First-principles data

crystal & symmetry & system & theory & remark & result & measured \\
\hline
Pd48BeP15 & Cm & - & r2SCAN meta-GGA & - & heat of formation -0.51 eV per atom & - \\
GaLaTe$_{2}$ & P2$_{1}$/m & - & the study of doping limits (r2SCAN, against HSE06's band edges) & - & upper limit of the Fermi level under n-type doping, measured down from the CBM 0.57 eV; E$_{pin}$(p-type) − E$_{VBM}$ 0.20 eV & - \\
La$_{4}$S$_{3}$I & P6$_{3}$/mmc & - & r2SCAN meta-GGA & - & modulus of rigidity 32 GPa; tensile modulus 82 GPa & - \\
ThSiO4 & I41/amd & - & HSE06 hybrid DFT & - & computed minimum direct band gap 7.09 eV; computed energy gap including spin-orbit interaction 6.97 eV; ρ 6.69 g/cc; decomposition energy (negative if stable) -16 meV/atom & density = 6.71 g/cm³ (α, zircon type (thorite), hydrothermal) \\
BiNa$_{2}$Rb & Pmmn & F at an interstitial site (F$_{\mathrm{i}}$) & the study of a defect (r2SCAN+rVV10, against HSE06's band edges, with one trapped carrier's self-interaction removed) & - & defect formation energy for a midgap Fermi level, minimized over the allowed atomic chemical potentials 0.81 eV; interstitial formation energy at mid-gap (elemental reference) -4.63 eV & - \\
c-indium oxide & - & Na at an interstitial site (Na$_{\mathrm{i}}$) & the study of a defect (r2SCAN, against HSE06's band edges) & - & defect formation energy for a midgap Fermi level, minimized over the allowed atomic chemical potentials 0.35 eV; interstitial formation energy at mid-gap (elemental reference) -1.01 eV & - \\
Th2Zn2In & Cmmm & (111) surface & r2SCAN meta-GGA & - & vacuum work function 3.56 eV & - \\
GdMg & P4/mmm & (101) surface & RPBE & - & C adsorption energy (RPBE) 1.23 eV & - \\
InAgTi$_{4}$(131) slab & Cmmm & slab: large & r2SCAN meta-GGA & - & meta-GGA (r2SCAN) adsorption energy for *F -2.944 eV & - \\
Ir$_{2}$Mn & Cmcm & - & r2SCAN meta-GGA & - & modulus of rigidity 162 GPa; tensile modulus 402 GPa & - \\
Ta$_{12}$Gd$_{3}$SbO$_{36}$ & Cm & - & r2SCAN meta-GGA & the magnetic order is undecided & magnetic moment 0.13 Bohr magnetons per atom & - \\
HgZn3S4 & P-43m & - & DD-r2SCANH with spin-orbit coupling & - & computed E$_{g}$ 2.78 eV & - \\